Formula & Symmetry & Case & Method & Remark & Result & observed \\
\hline
Ca2Al6O11 & P42/mnm & - & r2SCAN meta-GGA & - & net magnetic moment μ 0.00 Bohr magnetons per atom & - \\
Cs$_{2}$LaNdSe$_{4}$ & P2/m, no. 10 & - & HSE06 hybrid DFT & 4f levels left out & calculated band gap E$_{g}$ 2.72 eV & - \\
Ba$_{2}$La$_{5}$MgGa$_{12}$ & R-3m, no. 166 & - & r2SCAN+rVV10 & - & bulk modulus 50 GPa & - \\
BiCdSbO$_{6}$ & P312, no. 149 & - & r2SCAN+rVV10 & - & bulk modulus 123 GPa & - \\
SrNiBN & P4/nmm, no. 129 & - & r2SCAN+rVV10 & - & average volume per atom 13.0 Å³ per atom & - \\
Ba$_{8}$Sr$_{7}$Ca$_{8}$EuMo$_{8}$O$_{48}$ & P1, no. 1 & - & r2SCAN meta-GGA & - & crystal density 5.41 g/cm³; formation energy with respect to competing phases 10 meV per atom; cohesive energy E$_{c}$ 5.79 eV/atom & - \\
Ta$_{2}$VSi$_{2}$ & P4/mbm, no. 127 & - & DFT-LDA & - & crystal density 10.86 g/cm³; formation energy with respect to competing phases 82 meV per atom; density of states at the Fermi energy 0.72 per eV per atom & - \\
carborundum (SiC) & Cmc2$_{1}$, no. 36 & - & HSE06 hybrid DFT & - & net magnetic moment μ 0.00 Bohr magnetons per atom & - \\
Nb5Te2Br8 & C2/m & - & r2SCAN+D4 & - & average volume per atom 25.8 Å³ per atom & - \\
FeMoN$_{2}$ & P6$_{3}$/mmc, no. 194 & (10-13) slab & r2SCAN meta-GGA & - & surface energy per unit area 2.24 J/m2 & - \\
Nd4SmTbTa2N8 & C2/m & - & r2SCAN meta-GGA & 4f moments left out & net magnetic moment μ 0.00 Bohr magnetons per atom & - \\
NaHf$_{4}$AlSb$_{2}$N$_{2}$ & P6$_{3}$/mmc, no. 194 & (0001) slab & r2SCAN+rVV10 & - & surface energy per unit area 0.52 J/m2 & - \\
LiZrNiIn & F-43m, no. 216 & - & r2SCAN meta-GGA & - & crystal density 7.17 g/cm³; formation energy with respect to competing phases 15 meV per atom; cohesive energy E$_{c}$ 4.04 eV/atom & - \\
ZnAlVO5 & Pnnm & - & HSE06 hybrid DFT & - & calculated band gap E$_{g}$ 3.61 eV & - \\
MnTa(PO4)3 & R-3 & - & r2SCAN+U & - & average volume per atom 12.9 Å³ per atom & - \\
La$_{5}$IrS$_{4}$ & I4/m, no. 87 & (0 0 1) slab & r2SCAN meta-GGA & - & r2SCAN E$_{ads}$(N$_{2}$, molecular) -0.35 eV & - \\
diindium sulfide (In$_{2}$S) & P6$_{3}$/mmc, no. 194 & (10-13) slab & r2SCAN meta-GGA & perhaps lowered by a distortion & surface energy per unit area 0.16 J/m2 & - \\
LiAlC & P6$_{3}$mc, no. 186 & - & r2SCAN meta-GGA & - & net magnetic moment μ 0.00 Bohr magnetons per atom & - \\
TaNiGe & Pnma, no. 62 & - & r2SCAN meta-GGA & - & crystal density 12.37 g/cm³; formation energy with respect to competing phases -77 meV per atom; cohesive energy E$_{c}$ 5.95 eV/atom; density of states at the Fermi energy 0.45 per eV per atom & - \\
ordered Mg$_{0.5}$Hg$_{0.5}$Te & R3m, no. 160 & neutral V$_{Hg}$ defect, Hg-rich conditions & r2SCAN+rVV10 & - & defect formation energy 1.83 eV & - \\
sodium metabismuthate (NaBiO$_{3}$) & P-1, no. 2 & - & r2SCAN+rVV10 & - & crystal density 6.44 g/cm³; formation energy with respect to competing phases 28 meV per atom; cohesive energy E$_{c}$ 3.74 eV/atom & NaBiO3 (R-3): density = 6.5 g/cm³ (given as relative density) \\
CaHgO2 & R-3m & - & G0W0 with spin-orbit coupling & - & calculated band gap E$_{g}$ 4.31 eV & - \\
silver dithionate (AgSO$_{3}$) & P321, no. 150 & - & r2SCAN+rVV10 & - & E$_{f}$ -1.01 eV/atom & - \\
W$_{6}$MoSi$_{14}$N$_{28}$ & R3, no. 146 & - & HSE06 hybrid DFT & - & calculated band-gap energy (incl. SOC) 2.52 eV & - \\
ordered Ta$_{0.5}$Nb$_{0.5}$O$_{2}$ & P2$_{1}$, no. 4 & (1 1 1) slab & r2SCAN meta-GGA & may be polar & surface energy per unit area 1.33 J/m2 & - \\
AgInGa$_{14}$O$_{24}$ & P1, no. 1 & - & r2SCANh & - & E$_{f}$ -1.93 eV/atom & - \\
Sc2TeSe2 & R-3m & - & r2SCAN meta-GGA & - & net magnetic moment μ 0.00 Bohr magnetons per atom & - \\
Cu$_{3}$GeTa$_{3}$O$_{11}$ & R-3c, no. 167 & - & r2SCAN+U & - & modulus of rigidity (G) 66.2 GPa; modulus of elasticity 181 GPa & - \\
PtBi & Pmma & (001) surface & optB86b-vdW & - & work function Φ 4.16 eV & - \\
Ca3WO6 & P21/c & (001) surface & r2SCAN meta-GGA & from the mean of two faces 0.9 eV apart; about 1.6 eV less on a face of like energy & E$_{vac}$ − E$_{CBM}$ (semilocal DFT) 2.10 eV; semilocal ionization energy 5.78 eV & - \\
Bi$_{8}$S$_{3}$ & R-3m, no. 166 & - & r2SCAN+rVV10 & - & bulk modulus 37 GPa & - \\
Li$_{2}$Pt$_{2}$Ti$_{2}$O$_{9}$ & P-1, no. 2 & - & r2SCAN meta-GGA & with most of the surface rearranged & degree of elongation of the equilibrium particle shape 1.19; flatness of the Wulff construction 1.08; proportion of the equilibrium particle surface occupied by the dominant facet type 18 %; average surface energy of the equilibrium crystal shape 1.05 J/m2; formation energy E$_{f}$ of 5 nm NPs -1.869 eV/atom; sphericity of the equilibrium crystal shape 0.90 & - \\